DFT results

* a free-standing (011) film of 8 cation layers cut from polar orthorhombic (Pca21) ZrO2, polar axis c, with 4 H2O taken up on each face and 1 × (H⁺ taken off on the positive face and H⁺ added on the negative face) per 38 Å² cell: r2SCAN+rVV10 (remark: not checked against measurements; some molecules are loosely bound and turn easily; sensitive to the arrangement of H) electron potential energy in vacuum outside the positive polar surface minus that outside the negative one 1.31 eV